Simulation summary

TiW₂NbSe₈ [#187] was studied in HSE, where its density of electronic states g(E) within roughly 0.4 eV on either side of the Fermi level equals 0.242 states/eV per atom. Within HISS, YScInN₃(010) [#59] (9.4 Å thick film) (remark: doubtful: it includes the strain energy of another functional's geometry) is found to have a surface energy γ of 1.05 J m⁻². ZrTi3Co2Ni2Ge4 [Pm] was studied in r2SCAN+rVV10, where its average volume per atom equals 14.0 Å³ per atom. Si substituting for Al (site 2 of 4) in Ga2Al4AsSb5 [P3m1] (1 in 16) was studied in r²SCAN, where its substitution energy equals 1.69 eV. Sr₂NH [#227] was studied in GGA-PBEsol, where its average volume per atom equals 19.1 Å³ per atom. Within HSE12s, Ta₅W₄Al(110) [#123] (9.2 Å thick film) is found to have a calculated bandgap energy of 0.00 eV. Within r2SCAN+SOC, antifluorite Rb₂O [#225] is found to have a calculated direct band gap of 2.467 eV. Within r²SCAN, the Ag_Rh defect in Sc₄RhNi₂Zn [#166] (1 out of 4) is found to have a lattice constant a of 4.558 Å, a c-axis length of 22.37 Å, an average distance from the impurity site to the 8 nearest atoms of 2.835 Å and a lattice volume change on a per-atom basis of 1.212 %. Within HSE, rock-salt ScS [#225] is found to have a density of electronic states g(E) within roughly 0.4 eV on either side of the Fermi level of 0.428 states/eV per atom. Within MACE-MPA-0 (machine-learned potential), Pt₂Pd₂Ni₅ [#12] is found to have a formation energy of -0.03 eV atom⁻¹. Within GGA-PBEsol, V₂TiO₅ [#63] is found to have an average volume per atom of 11.0 Å³ per atom. MgAu₇Al₂ [#139] was studied in r²SCAN, where its lattice constant a equals 4.286 Å, its c-axis length equals 19.55 Å, its crystallographic density D_x equals 13.47 g/cm3, its average nearest-neighbor distance equals 2.654 Å and its minimum interatomic distance equals 2.589 Å. The Al_Ge defect in Cu₂ZnGeS₂Te₂ [#42] (1 out of 4) was studied in GGA-PBEsol, where its density of electronic states g(E) within roughly 0.4 eV on either side of the Fermi level equals 0.182 states/eV per atom. Bi substituting for P in EuAgP [P63/mmc] (1 in 8) was studied in GGA-PBEsol, where its substitution energy equals 1.23 eV. Within DFT-LDA, rock-salt MgSe [#225] is found to have a calculated largest energy gap near the Fermi level of 1.754 eV and a calculated energy gap between occupied and unoccupied states of 1.754 eV. Experiment gives MgSe (zinc blende, F-43m) a band gap of 4.05 eV (300 K). The N_S defect (6-fold site) in CsUCuS₃ [#63] (1 out of 18) was studied in GGA-PBEsol, where its lattice constant a equals 3.878 Å, its lattice constant b equals 15.19 Å, its c-axis length equals 10.11 Å, its mean distance between the dopant and the closest atom equals 1.990 Å and its lattice volume change on a per-atom basis equals -0.814 %. The S_O defect (3-fold site) in AgPd₂AuO₄ [#10] (1 out of 12) was studied in HSE, where its calculated largest energy gap near the Fermi level equals 0.799 eV and its calculated energy gap between occupied and unoccupied states equals 0.799 eV. The neutral Va_Sn defect in MgCu₂SnTe₄ [#111] (32 atoms per supercell, pure elements as reference) was studied in SevenNet-0 (machine-learned potential), where its formation enthalpy equals 2.12 eV. Within r2SCAN+D4, Sr₂CN₂F₂(112̄0) [#164] (8.0 Å thick film) is found to have an EA of 0.85 eV. Within HSE, Ag₃AsS₄ [#31] (remark: doubtful) is found to have a calculated largest energy gap near the Fermi level of 1.650 eV. The Te_P defect in MoPAs [#12] (1 out of 12) was studied in AM05, where its density of electronic states g(E) within roughly 0.4 eV on either side of the Fermi level equals 0.358 states/eV per atom. Within HSE, Zr₂N(001) [#141] (9.5 Å thick film) is found to have a work function φ of 3.28 eV. The (010) surface of BaAgBiTe3 [P21/m] (6.8 Å film) was studied in HSE, where its calculated direct band gap equals 1.415 eV. Within optB88-vdW, Bi substituting for Re in a sheet of ReOF2 (1 in 8) is found to have an ionization energy of 7.03 eV. Within HSE, FePt₄ [#87] is found to have a calculated bandgap energy of 0.00 eV. Ti₅WZn₂ [#139] was studied in r2SCAN+SOC, where its density of electronic states g(E) within roughly 0.4 eV on either side of the Fermi level equals 1.205 states/eV per atom. Y₂RhSi₂ [#127] was studied in PET-MAD-S 1.6 (machine-learned potential), where its stiffness matrix element C44 equals 77.10 GPa, its ν_VRH equals 0.239, its polycrystalline longitudinal sound velocity equals 5.959 km/s, its shear sound speed (polycrystalline) equals 3.490 km/s and its elastic-constant Debye temperature T_D equals 431.8 K. A sheet of PbMnBr4 [P2/m] (3 layers) was studied in DFT-LDA, where its EA equals 4.26 eV. Within HSE03, the Sn_Bi defect (site 1 of 2) in AuBi₂As [#160] (25% Sn-doped) is found to have a density of electronic states g(E) within roughly 0.4 eV on either side of the Fermi level of 0.392 states/eV per atom. Bi substituting for Sn in SnSe [I4/m] (1 in 12) was studied in HSE (remark: doubtful: it includes the strain energy of another functional's geometry), where its substitution energy equals 1.15 eV. Within GGA-PBEsol, the neutral Nᵢ defect in Ir₅Co₄ [#139] (27 atoms per supercell, pure elements as reference) (remark: not the ground state) is found to have a formation enthalpy of 0.74 eV. Mn₄GaGe₃ [#146] was studied in r²SCAN, where its density of electronic states g(E) within roughly 0.4 eV on either side of the Fermi level equals 0.436 states/eV per atom, its DOS spin polarization near E_F equals -42.64 % and its largest on-site spin moment equals 2.592 Bohr magnetons.